Computed values

PBEsol gives B2PAs (I-42d) a theoretical bandgap of 1.07 eV.
HSE06 gives In3Al4P4As3 (R3m) (at 3 GPa) a wavenumber of the lowest-lying optical phonon at the Brillouin zone centre (negative if imaginary) of 34.07 1/cm.
HSE06 gives ZnHf₂N (R3̄m, No. 166) (+1.2% biaxial strain in the (0001) plane) a theoretical bandgap of 0.00 eV.
r2SCAN predicts that Nb₃Ta₂Ti (P4/mmm, No. 123) (+1.5% uniaxial strain along [110]) has a wavenumber of the lowest-lying optical phonon at the Brillouin zone centre (negative if imaginary) of 48.86 1/cm.
rev-vdW-DF2 gives 1T-HfS2 (P-3m1) (-1.5% uniaxial strain along [11-20]) a strain energy per atom of 2.298 meV atom⁻¹ and a σ (uniaxial, tension positive) of -2.150 GPa.
HSE06 predicts that CoNiZr₄ (I422, No. 97) has a DOS near EF (about ±0.2 eV) of 0.790 states/eV per atom.
r2SCAN predicts that Al₄NiPtRh₂ (R3̄m, No. 166) (+4.5% shear strain between [1-100] and [0001]) has a DOS near EF (about ±0.2 eV) of 0.467 states/eV per atom, a strain energy per atom of 0.583 meV atom⁻¹ and a shear stress τ of 0.618 GPa.
PBEsol gives ordered CdIn₁.₅Ga₀.₅O₄ (R3̄m, No. 166) an average volume per atom of 13.2 Å³/atom.